Calculated properties

We ran GGA-PBEsol on a neutral Mo-site vacancy (site 1 of 2) in TaNbMo4P6 (P-6m2) (supercell size: 48 atoms, reference: pure elements) (remark: doubtful) and found that its E_form is 2.93 eV.